First-principles data

a search for surface states (r2SCAN) run on Sr8PtSi2O14 (No. 5) (remark: may differ on a face or cut of like energy) finished: theoretical in-gap extent of unoccupied surface states below the bulk CBM = 0.09 eV, theoretical in-gap extent of occupied surface states above the bulk VBM = 0.00 eV, theoretical combined extension of occupied and unoccupied surface states into the gap = 0.09 eV
a search for surface states (r2SCAN) run on ZnGa2GeN4 (I-42m) (remark: may differ on a face or cut of like energy) finished: theoretical in-gap extent of unoccupied surface states below the bulk CBM = 0.06 eV, theoretical in-gap extent of occupied surface states above the bulk VBM = 0.19 eV, theoretical combined extension of occupied and unoccupied surface states into the gap = 0.25 eV
a search for surface states (r2SCAN) run on sinoite (disilicon dinitride oxide) finished: theoretical in-gap extent of unoccupied surface states below the bulk CBM = 1.07 eV, theoretical in-gap extent of occupied surface states above the bulk VBM = 0.15 eV, theoretical combined extension of occupied and unoccupied surface states into the gap = 1.22 eV
a search for surface states (r2SCAN) run on Ba8Ti3Nb4O24 (P3m1) (remark: a learned potential puts a cut that couldn't be used 0.31 J/m² lower) finished: theoretical in-gap extent of unoccupied surface states below the bulk CBM = 0.00 eV, theoretical in-gap extent of occupied surface states above the bulk VBM = 0.19 eV, theoretical combined extension of occupied and unoccupied surface states into the gap = 0.19 eV
a search for surface states (r2SCAN+rVV10) run on wurtz-stannite Cu2MgSiS4 finished: theoretical in-gap extent of unoccupied surface states below the bulk CBM = 0.00 eV, theoretical in-gap extent of occupied surface states above the bulk VBM = 0.00 eV, theoretical combined extension of occupied and unoccupied surface states into the gap = 0.00 eV
a search for surface states (r2SCAN) run on beryllium diphosphide (BeP2) (No. 15) (remark: may differ on a face or cut of like energy) finished: theoretical in-gap extent of unoccupied surface states below the bulk CBM = 0.02 eV, theoretical in-gap extent of occupied surface states above the bulk VBM = 0.00 eV, theoretical combined extension of occupied and unoccupied surface states into the gap = 0.02 eV
a search for surface states (r2SCAN) run on double perovskite Pb2MgTeO6 (No. 225) (remark: may differ on a face or cut of like energy; the crystal distorts in a learned potential) finished: theoretical in-gap extent of unoccupied surface states below the bulk CBM = 0.06 eV, theoretical in-gap extent of occupied surface states above the bulk VBM = 0.00 eV, theoretical combined extension of occupied and unoccupied surface states into the gap = 0.06 eV
a search for surface states (r2SCAN) run on PbZrO4 (No. 88) (remark: may differ on a face or cut of like energy) finished: theoretical in-gap extent of unoccupied surface states below the bulk CBM = 0.19 eV, theoretical in-gap extent of occupied surface states above the bulk VBM = 0.03 eV, theoretical combined extension of occupied and unoccupied surface states into the gap = 0.22 eV
a search for surface states (r2SCAN+rVV10) run on Cd4Te3Se (No. 25) (remark: may differ on a face or cut of like energy) finished: theoretical in-gap extent of unoccupied surface states below the bulk CBM = 0.00 eV, theoretical in-gap extent of occupied surface states above the bulk VBM = 0.00 eV, theoretical combined extension of occupied and unoccupied surface states into the gap = 0.00 eV
a search for surface states (r2SCAN) run on sulvanite Cu3NbSe4 (P-43m) finished: theoretical in-gap extent of unoccupied surface states below the bulk CBM = 0.12 eV, theoretical in-gap extent of occupied surface states above the bulk VBM = 0.00 eV, theoretical combined extension of occupied and unoccupied surface states into the gap = 0.12 eV
a search for surface states (r2SCAN+rVV10) run on Hg2ZnTe3 (No. 9) (remark: may differ on a face or cut of like energy) finished: theoretical in-gap extent of unoccupied surface states below the bulk CBM = 0.00 eV, theoretical in-gap extent of occupied surface states above the bulk VBM = 0.00 eV, theoretical combined extension of occupied and unoccupied surface states into the gap = 0.00 eV
a search for surface states (r2SCAN) run on Bi4Ta2O11 (No. 2) finished: theoretical in-gap extent of unoccupied surface states below the bulk CBM = 0.01 eV, theoretical in-gap extent of occupied surface states above the bulk VBM = 0.00 eV, theoretical combined extension of occupied and unoccupied surface states into the gap = 0.01 eV
a search for surface states (r2SCAN+rVV10) run on trechmannite (AgAsS2) (remark: may differ on a face or cut of like energy) finished: theoretical in-gap extent of unoccupied surface states below the bulk CBM = 0.00 eV, theoretical in-gap extent of occupied surface states above the bulk VBM = 0.18 eV, theoretical combined extension of occupied and unoccupied surface states into the gap = 0.18 eV
a search for surface states (r2SCAN) run on Mg2CdO3 (No. 164) finished: theoretical in-gap extent of unoccupied surface states below the bulk CBM = 0.20 eV, theoretical in-gap extent of occupied surface states above the bulk VBM = 0.00 eV, theoretical combined extension of occupied and unoccupied surface states into the gap = 0.20 eV
a search for surface states (r2SCAN+rVV10) run on Mg4Te3S (No. 25) (remark: may differ on a face or cut of like energy) finished: theoretical in-gap extent of unoccupied surface states below the bulk CBM = 0.00 eV, theoretical in-gap extent of occupied surface states above the bulk VBM = 0.00 eV, theoretical combined extension of occupied and unoccupied surface states into the gap = 0.00 eV